When KLiPtF6 (P312) is calculated with SevenNet-0 (machine-learned potential), the lowest optical-branch frequency at the BZ center (negative for an imaginary mode) is 82.74 cm^-1. We ran HSE06+D3(BJ) on PtSSe (P-3m1) (remark: doubtful: it relaxed to a cell whose proportions differ from the given one's by over 8%) and found that its lowest optical-branch frequency at the BZ center (negative for an imaginary mode) is 47.81 cm^-1.